Compound  Case  Theory  Distance between Ta and its nearest neighbor C in the +5 charge state [Å]  Distance between Ta and its nearest neighbor C in the +4 charge state [Å]  Distance between Ta and its nearest neighbor C in the +2 charge state [Å]  Distance between Ta and its nearest neighbor C in the 0 charge state [Å]  Distance between Ta and its nearest neighbor C in the -1 charge state [Å]
4H-carborundum  tantalum interstitial (Ta(i))  DFT (r2SCAN)  2.01  1.96  2.04  2.20  2.21